Computed values

a-Si₃N₄ with 4.3 NH₂/nm² and 4.3 NH/nm², reaction N-H* + Hf(NMe2)4 → N-Hf(NMe2)3* + HNMe2 (Hf(NMe2)4 = tetrakis(dimethylamido)hafnium) at a full inhibitor layer of trichloro(propyl)silane (bound by Si(nPr)Cl3 + H* → SiC3H7Cl2* + HCl; 2.6 per nm²), 1.16 nm² cell / r2SCAN+rVV10 (remark: an unconfirmed saddle; one patch of a glass that a learned potential made; the slab has a lower form) / Bader charge of the reacting Hf atom at the transition state: 2.40 e
α-cristobalite SiO₂(101) terminated by 4.9 non-geminal single silanol groups per nm², reaction O-Hf(NEtMe)3* + iPrOH → O-Hf(NEtMe)2(OiPr)* + HNEtMe (co-reactant's ligand exchange; following O-H* + Hf(NEtMe)4 → O-Hf(NEtMe)3* + HNEtMe; the grafted Hf is bonded to one O and one OH of the surface), 1.63 nm² cell / r2SCAN+rVV10 (remark: the saddle covers only part of the step) / Bader charge of the reacting Hf atom at the transition state: 2.56 e / Bader charge of the reacting N atom at the transition state: -1.24 e
bare Ru(0001), reaction HfCl4 → HfCl3* + Cl* at a full inhibitor layer of benzaldehyde (bound by benzaldehyde → C7H5O* + ½ H2; 2.5 per nm²), less one molecule per cell,, 1.57 nm² cell / r2SCAN+rVV10 (remark: an unconfirmed saddle; the inhibitors move aside, over an unknown barrier) / Bader charge of the reacting Hf atom at the transition state: 2.18 e / Bader charge of the reacting Cl atom at the transition state: -0.60 e
hydroxylated monoclinic-phase HfO₂ (001), bridging OH site density 7.6 per nm², reaction O-Hf(NEtMe)3* + H2O → O-Hf(NEtMe)2(OH)* + HNEtMe (co-reactant's ligand exchange; following O-H* + Hf(NEtMe)4 → O-Hf(NEtMe)3* + HNEtMe; the grafted Hf is bonded to two O and one OH of the surface), 1.06 nm² cell / r2SCAN+rVV10 / Bader charge of the reacting Hf atom at the transition state: 2.64 e / Bader charge of the reacting N atom at the transition state: -1.24 e / Bader charge of the reacting O atom at the transition state: -1.22 e / Bader charge of the reacting H atom at the transition state: 0.58 e